DFT results

## tetragonal KNaCdTe$_{2}$ in No. 119
r2SCAN+rVV10 shifted to the HSE06 gap results
refractive index in the long-wavelength limit: 2.44
electronic dielectric constant: 5.93
index of refraction at 589 nm: 2.79
zero-frequency electronic birefringence Δn(0): 0.128
optical anisotropy Δn (589 nm): 0.213
absorption threshold for vertical transitions at α = 1 μm⁻¹: 1.86 eV